{"compound": "first-order saddle point along the gas-phase oxidative-addition pathway from IrCl(CO)3 + HI to IrHClI(CO)3", "system": "on the singlet surface", "method": "ωB97X-D3(BJ)", "magnitude of the imaginary frequency [cm-1]": 116, "total Hirshfeld charge on the first reactant's atoms [e]": 0.10}